PdAl [P213], at 600 K
functional: r²SCAN
cutoff frequency for 50% of the phonon heat transport: 67 cm-1
cutoff frequency for 90% of the phonon heat transport: 108 cm-1

ordered LiTa0.125Nb0.875O3 [R3], at 300 kelvin
functional: r²SCAN
cutoff frequency for 50% of the phonon heat transport: 72 cm-1
cutoff frequency for 90% of the phonon heat transport: 192 cm-1

BeGeSb2 [I-42d], at 300 kelvin
functional: r²SCAN+rVV10
cutoff frequency for 50% of the phonon heat transport: 44 cm-1
cutoff frequency for 90% of the phonon heat transport: 98 cm-1

KLiSi2O5 [P21], at 300 kelvin
functional: r²SCAN
cutoff frequency for 50% of the phonon heat transport: 113 cm-1
cutoff frequency for 90% of the phonon heat transport: 444 cm-1

marinite Li2Fe(SO4)2, at 300 kelvin
functional: r²SCAN+U
cutoff frequency for 50% of the phonon heat transport: 63 cm-1
cutoff frequency for 90% of the phonon heat transport: 165 cm-1

Na2SeO4 [Fddd], at 300 K
functional: r²SCAN
cutoff frequency for 50% of the phonon heat transport: 55 cm-1
cutoff frequency for 90% of the phonon heat transport: 158 cm-1

iron(III) bromide (FeBr3) [R-3], at 600 kelvin
functional: r²SCAN+U+rVV10
cutoff frequency for 50% of the phonon heat transport: 36 cm-1
cutoff frequency for 90% of the phonon heat transport: 90 cm-1

nickel manganese selenide NiMnSe2 [P-3m1], at 300 kelvin
functional: r²SCAN
cutoff frequency for 50% of the phonon heat transport: 88 cm-1
cutoff frequency for 90% of the phonon heat transport: 152 cm-1

manganese gallium selenide Mn2Ga2Se5 [P-3m1], at 600 kelvin
functional: r²SCAN+rVV10
cutoff frequency for 50% of the phonon heat transport: 44 cm-1
cutoff frequency for 90% of the phonon heat transport: 97 cm-1

NaAsS2 [P21/c], at 300 K
functional: r²SCAN
cutoff frequency for 50% of the phonon heat transport: 43 cm-1
cutoff frequency for 90% of the phonon heat transport: 132 cm-1

MgGaON [Pca21], at 300 kelvin
functional: r²SCAN
cutoff frequency for 50% of the phonon heat transport: 91 cm-1
cutoff frequency for 90% of the phonon heat transport: 224 cm-1

magnesium manganese oxide Mg3Mn2O8 [Cmce], at 300 kelvin
functional: r²SCAN+U
cutoff frequency for 50% of the phonon heat transport: 83 cm-1
cutoff frequency for 90% of the phonon heat transport: 194 cm-1

barium magnesium sulfide Ba2MgS3 [Pnma], at 300 kelvin
functional: r²SCAN+rVV10
cutoff frequency for 50% of the phonon heat transport: 40 cm-1
cutoff frequency for 90% of the phonon heat transport: 130 cm-1

double perovskite Ba2NiMoO6, at 600 kelvin
functional: r²SCAN+U
cutoff frequency for 50% of the phonon heat transport: 75 cm-1
cutoff frequency for 90% of the phonon heat transport: 243 cm-1

Rb2Sn(IO3)6 [R-3], at 600 kelvin
functional: r²SCAN
cutoff frequency for 50% of the phonon heat transport: 35 cm-1
cutoff frequency for 90% of the phonon heat transport: 188 cm-1

Mg2InTaO6 [R3], at 300 K
functional: r²SCAN
cutoff frequency for 50% of the phonon heat transport: 65 cm-1
cutoff frequency for 90% of the phonon heat transport: 125 cm-1

inverse spinel nickel gallate [Imma], at 600 kelvin
functional: r²SCAN+U
cutoff frequency for 50% of the phonon heat transport: 74 cm-1
cutoff frequency for 90% of the phonon heat transport: 185 cm-1

Ca2BN2Cl [Pnma], at 600 kelvin
functional: r²SCAN
cutoff frequency for 50% of the phonon heat transport: 78 cm-1
cutoff frequency for 90% of the phonon heat transport: 206 cm-1

barium calcium cobalt nitride BaCa4Co2N4 [P4/ncc], at 300 kelvin
functional: r²SCAN
cutoff frequency for 50% of the phonon heat transport: 50 cm-1
cutoff frequency for 90% of the phonon heat transport: 153 cm-1

BiFe(BO3)2 [R-3], at 300 K
functional: r²SCAN+U
cutoff frequency for 50% of the phonon heat transport: 59 cm-1
cutoff frequency for 90% of the phonon heat transport: 235 cm-1

magnesium zinc beryllium oxide MgZn2BeO4 [I-42m], at 600 kelvin
functional: r²SCAN
cutoff frequency for 50% of the phonon heat transport: 93 cm-1
cutoff frequency for 90% of the phonon heat transport: 244 cm-1

barium phosphide BaP10 [Cmc21], at 300 kelvin
functional: r²SCAN
cutoff frequency for 50% of the phonon heat transport: 85 cm-1
cutoff frequency for 90% of the phonon heat transport: 207 cm-1

zinc beryllium selenide ZnBeSe2 [Pmn21], at 600 kelvin
functional: r²SCAN
cutoff frequency for 50% of the phonon heat transport: 52 cm-1
cutoff frequency for 90% of the phonon heat transport: 138 cm-1

calcium cobalt scandium oxide Ca3CoScO6 [R-3c], at 300 kelvin
functional: r²SCAN+U
cutoff frequency for 50% of the phonon heat transport: 116 cm-1
cutoff frequency for 90% of the phonon heat transport: 326 cm-1

LiInSi2O6 clinopyroxene, at 600 kelvin
functional: r²SCAN
cutoff frequency for 50% of the phonon heat transport: 77 cm-1
cutoff frequency for 90% of the phonon heat transport: 352 cm-1

AgGaSiS4 [I-4], at 300 kelvin
functional: r²SCAN
cutoff frequency for 50% of the phonon heat transport: 28 cm-1
cutoff frequency for 90% of the phonon heat transport: 99 cm-1

bismuth gallium oxide Bi3Ga5O12 [Ia-3d], at 300 kelvin
functional: r²SCAN
cutoff frequency for 50% of the phonon heat transport: 35 cm-1
cutoff frequency for 90% of the phonon heat transport: 223 cm-1

hafnium disulfide (HfS2) [R-3m], at 300 kelvin
functional: r²SCAN+rVV10
cutoff frequency for 50% of the phonon heat transport: 44 cm-1
cutoff frequency for 90% of the phonon heat transport: 119 cm-1

CrSnO(BO3) [Pnma], at 600 K
functional: r²SCAN+U
cutoff frequency for 50% of the phonon heat transport: 53 cm-1
cutoff frequency for 90% of the phonon heat transport: 165 cm-1

ferrous pyrophosphate (Fe2P2O7) [P21/c], at 300 kelvin
functional: r²SCAN+U
cutoff frequency for 50% of the phonon heat transport: 82 cm-1
cutoff frequency for 90% of the phonon heat transport: 270 cm-1

Co4MnS8 [C2/m], at 600 K
functional: r²SCAN
cutoff frequency for 50% of the phonon heat transport: 81 cm-1
cutoff frequency for 90% of the phonon heat transport: 158 cm-1

Sr3TaAs3O [Pnma], at 300 kelvin
functional: r²SCAN+rVV10
cutoff frequency for 50% of the phonon heat transport: 37 cm-1
cutoff frequency for 90% of the phonon heat transport: 87 cm-1